Computed values

| Crystal | Space group | Case | Theory | Remark | Result | observed |
|---|---|---|---|---|---|---|
| aluminum nitride | - | phosphorus substitutional on nitrogen (P_N) | G0W0@r2SCAN + r2SCAN relaxation energies | the host's gap may be too narrow; not converged with the cell's size; not checked against measurements | transition level above valence band (+1/0) 1.14 eV | - |
| O on S's site in free-standing monolayer 1T-HfS2 | - | - | r2SCAN+rVV10 with spin–orbit coupling | such values missed their lab check | transition level above valence band (+2/0) -0.86 eV; transition level below conduction band (+2/0) 2.43 eV; transition level relative to the vacuum level (+2/0) -7.50 eV | - |
| IGZO | P2/m | complex formed by a nitrogen substitutional on oxygen and a nitrogen substitutional on oxygen (N_O–N_O), ordered cation sublattice, most stable configuration taken separately for each charge state | DD-r2SCAN | the spin is unsure; its two charges lie on unlike sites or axes; not checked against measurements | transition level above valence band (+2/+1) 2.58 eV; pressure coefficient of the transition level's height above the valence band (+2/+1) -49 meV/GPa; pressure coefficient of the transition level's depth below the conduction band (+2/+1) 72 meV/GPa | - |
| zinc-blende silicon carbide | - | complex formed by a nitrogen substitutional on carbon and a boron substitutional on carbon (N_C–B_C), lowest-energy structure taken separately for each charge | DD-r2SCAN | not checked against measurements | transition level above valence band (+1/0) 0.45 eV; pressure coefficient of the transition level's height above the valence band (+1/0) 2 meV/GPa; pressure coefficient of the transition level's depth below the conduction band (+1/0) -4 meV/GPa | - |
| diamond-cubic Ge | Fd-3m | Sn on Ge's site next to interstitial H, net spin 0 μB at charge +1 and 1 μB at charge 0, in a metastable form at charge +1 | DD-r2SCAN | one charge is never the lowest (negative U); the pair isn't bound at some charges; one charge would lose its carrier to a band | transition level above valence band (+1/0) -0.12 eV; transition level below conduction band (+1/0) 0.83 eV | - |
| ZnTe | F-43m | interstitial Al | G0W0@r2SCAN + r2SCAN+rVV10 relaxation energies | a lower state may be missing; the guest may have taken a host atom's site; spin-orbit coupling matters here, and is left out; a charge may not be stable; not converged with the cell's size; not checked against measurements | transition level above valence band (+1/-1) 2.46 eV | - |
| O interstitial in amorphous In-Ga-O (In:Ga = 2:1) | - | at a site where it rests at charge 0 as a peroxide ion, with O bonded to Ga at 1.98 Å, In at 2.30 Å, In at 2.32 Å, and O bonded to Ga at 2.13 Å, In at 2.13 Å | hybrid DFT (HSE06) | a learned potential made the glass; not checked against measurements, and a related check on crystals missed; one site in one model | transition level above valence band (0/-2) 1.50 eV | - |
| paratellurite (tellurium dioxide) | - | tin substitutional on tellurium (Sn_Te) | r2SCAN with HSE06 band edges | a charge may not be stable; the host's gap may be too narrow | transition level above valence band (0/-1) 2.36 eV; transition level below conduction band (0/-1) 1.80 eV; transition level above valence band (-1/-2) 2.40 eV; transition level below conduction band (-1/-2) 1.76 eV | - |
| hafnium adatom on a free-standing trigonal-prismatic (2H) WS2 monolayer | - | - | rev-vdW-DF2 | the same atoms are lower as another defect; such values missed their lab check | transition level above valence band (+1/0) 1.07 eV; transition level below conduction band (+1/0) 0.79 eV; transition level relative to the vacuum level (+1/0) -4.86 eV; transition level above valence band (0/-1) 1.93 eV; transition level below conduction band (0/-1) -0.06 eV; transition level relative to the vacuum level (0/-1) -4.00 eV | - |
| silicon | - | titanium interstitial defect (Ti_i), lowest-energy structure taken separately for each charge | DD-r2SCAN | - | transition level above valence band (+1/0) 0.98 eV; pressure coefficient of the transition level's height above the valence band (+1/0) -20 meV/GPa; pressure coefficient of the transition level's depth below the conduction band (+1/0) 3 meV/GPa | Si (Fd-3m): defect level above the valence band = 0.89 eV (for Ti, donor (0/+), interstitial) |
| wurtzite beryllia | - | phosphorus substitutional on oxygen (P_O) | G0W0@r2SCAN + r2SCAN relaxation energies | a charge may not be stable; the host's gap may be too narrow; not converged with the cell's size; not checked against measurements | transition level above valence band (+2/+1) 3.72 eV; transition level above valence band (+1/0) 4.01 eV | - |
| beta-silicon nitride | - | palladium substitutional on silicon (Pd_Si) | DD-RSH-CAM | less sure for a partly filled d or f shell | transition level above valence band (-2/-3) 4.91 eV; transition level below conduction band (-2/-3) 1.97 eV; transition level above valence band (-3/-4) 5.48 eV; transition level below conduction band (-3/-4) 1.40 eV | - |